DFT results

crystal & space group & method & result \\
\hline
H5IrLa & No. 71 & r2SCAN & volume 9.8 Å³ per atom \\
Co2AlSi & Fm-3m & r2SCAN & largest atomic moment 0.74 μB; magnetisation 0.33 T; size of the spin polarisation at Fermi level 56 %; lead of parallel spins over the best other order 59 meV per magnetic atom \\